Formula, Symmetry, Theory, Result
orthorhombic YPtGa4, #63, r²SCAN, 400–700 nm absorption cross section per volume of a sphere in water in the small-particle limit 12 μm²/μm³; 700–1350 nm absorption cross section per volume of a sphere in water in the small-particle limit 4.1 μm²/μm³
tetragonal Sr4CaF10, #87, r²SCAN, incompressibility 77 GPa
monoclinic La2Co2Si, #15, r²SCAN, 400–700 nm absorption cross section per volume of a sphere in water in the small-particle limit 13 μm²/μm³; 700–1350 nm absorption cross section per volume of a sphere in water in the small-particle limit 3.7 μm²/μm³
Sc3Zr3RuBi2, P-62m, r²SCAN, Bi 6s orbital occupancy per atom 1.6; EF-referenced center of mass of the occupied Bi 6s partial DOS -11.53 eV; Bi 6p orbital occupancy per atom 3.9; EF-referenced center of mass of the occupied Bi 6p partial DOS -3.21 eV